{"formula": "gaseous La(C5Me5)2(C5HMe4) (C5HMe4 has SMILES Cc1c(C)c(C)[cH-]c1C)", "case": "from the crystal with space group P-1, Z = 4 per primitive cell, hypothetical packing taken from the Dy analogue", "xc": "rev-vdW-DF2", "molecular dipole moment [D]": 0.36, "average La–C bond length [Å]": 2.873}
{"formula": "gaseous AlH(CH3S)(CH3)", "xc": "ωB97X-D3(BJ)", "molecular dipole moment [D]": 1.02}
{"formula": "gaseous Ru(C2H5)(CH3S)(CO)2", "xc": "ωB97X-D3(BJ)", "molecular dipole moment [D]": 1.84}